Computed values

crystal  symmetry  system  theory  ionization potential (IP) [eV]
rhombohedral AgInTe2  R3m  (11-20) slab, 7.0 Å thick film  DFT (PBE)  5.0